compound & space group & system & functional & remark & result \\
\hline
Si7C4Ge3 & #1 & phosphorus-on-carbon substitution (site 1 of 4), on 1 of 8 sublattice sites & LDA & - & density of states within about 0.4 eV of the Fermi level 0.187 states/eV per atom \\
In2Ga2PSb3 & P3m1 & (11-20) surface, 4.3 Å film & HSE06 & - & calculated band gap 2.1 eV \\
Ta2NbWC3 & R3m & - & PBEsol & - & density of states within about 0.2 eV of the Fermi level 0.353 states/eV per atom; shear modulus (Hill average) 160.0 GPa; Young's modulus (Hill average) 409.4 GPa; elastic constant C11 535.8 GPa; elastic constant C12 172.3 GPa; elastic constant C13 211.2 GPa \\
ZrNi2Ge3 & #139 & (0 0 1)-oriented surface, 11.9 Å thick film & rev-vdW-DF2 & - & work function 5.3 eV \\
VCr3 & #63 & neutral vacant chromium site (next to 4 Cr and 4 V), 32-atom simulation cell & r2SCAN+rVV10 & - & density of states within about 0.4 eV of the Fermi level 0.694 states/eV per atom \\
Ca2Ni3As4 & P4mm & Ge substituting for As (5-fold site), 1 in 16 & MACE-MPA-0 (machine-learned potential) & - & substitution energy 0.4 eV \\
PtS & P42/mmc & Mo substituting for Pt, 12.5% Mo & WC & doubtful: the moment doesn't fit the electron count, so bands are partly filled on this k-mesh & net spin moment of the cell 3.582 μB; largest spin moment on one atom 2.864 μB \\
Cd4HgZn3Se8 & #156 & - & HSE06 & - & calculated widest gap near the Fermi level 1.115 eV; calculated gap between filled and empty levels 1.115 eV \\